First-principles data

Crystal & Space group & System & Theory & Remark & Result \\
\hline
anatase TiO2 & - & Mn_Ti center, charge +1, spin 2, about Cs symmetry, nucleus: Ti with 6 O at 1.91 to 1.99 Å, 3.0 Å from the atom with the most spin & HSE06 & not checked against measurements; a lower, rearranged state exists; a state with opposed spins is lower; the ground state is unsure & nuclear quadrupole coupling constant C_Q of ⁴⁷Ti -5.37 MHz; η_Q 0.26 \\
monoclinic ZrO2 & P21/c & Ti on Zr's site next to interstitial F, charge -2, spin 1/2, about C1 symmetry, nucleus: Ti with 7 O at 1.97 to 2.44 Å, part of the defect and with the most spin & PBEsol on HSE06 geometries & not checked against measurements & nuclear quadrupole coupling constant C_Q of ⁴⁷Ti 26.6 MHz \\